Simulation summary

At the MACE-MPA-0 (machine-learned potential) level, RuFeNiSi$_6$ in Imm2, orthorhombic shows a G$_{Hill}$ of 43.96 GPa and a Hill Young's modulus E$_H$ of 120.5 GPa.
According to GFN1-xTB (tight binding), ordered Ge$_{0.75}$Si$_{0.25}$ in P3m1, trigonal ((0001) biaxial strain, ε = +0.75%) has a minimum optical phonon frequency ω$_{min}$ at the Γ point (imaginary modes negative) of 42.73 cm^-1.
According to DFT-PBEsol, TaWCN in Pmm2 has a formation enthalpy of -0.76 eV/atom.
According to DFT (LDA), hexagonal CsMgCl3 in P63/mmc has an electron effective mass of 0.34 m₀.